* bare monoclinic HfO2(-111), band of the antisymmetric C-H stretch of CH3 bonded to Si (3 modes per cell) at the reacting site after the step SiMe2(NMe2)2 → SiMe2(NMe2)* + NMe2*, 1.3 nm² cell: rev-vdW-DF2 (remark: such values missed their lab check in r2SCAN+rVV10; the product may have lower forms) harmonic wavenumber (intensity-weighted mean) 3015 cm-1
* CuAu-I ordered In₀.₅Ga₀.₅As, defect pair of a vacant In site and As-site S, In and Ga in alternate (001) planes (the real alloy is mostly random), charge -2, Cs symmetry, local vibrational mode: the only one: PBEsol at r2SCAN's lattice (remark: may lie within the host's longitudinal optical band) harmonic wavenumber (64-site cell, one k-point) 274 cm-1
* O/Ru(0001) at θ = 1/4 ML, hcp hollow sites, (2×2), band of the symmetric Ru-C stretch of CH bonded to two C and Ru (one mode per cell) at the reacting site after the step RuCp2 → Ru(C5H5)* + C5H5*, 1.0 nm² supercell: r2SCAN+rVV10 (remark: such values missed their lab check in r2SCAN+rVV10; the product may have lower forms) harmonic wavenumber 355 cm-1, harmonic wavenumber with D in place of H 338 cm-1
* α-cristobalite SiO2(101) with 4.9 single silanols per nm², band of the O-H stretch of weakly hydrogen-bonded OH bonded to Al and Si (one mode per cell) at the reacting site before the step Al-O-H* + HfCl4 → Al-O-HfCl3* + HCl (earlier: AlMe3 monomer binds at O-H and loses Me as CH4, then H2O replaces the grafted group's Me with OH, releasing CH4 (twice)), 1.6 nm² cell: rev-vdW-DF2 (remark: such values missed their lab check in r2SCAN+rVV10) harmonic wavenumber 3426 cm-1